Calculated properties

HSE06 gives Lu$_4$AsTe$_3$ in Cmmm (under 1.5 GPa) a calculated band gap of 0.00 eV.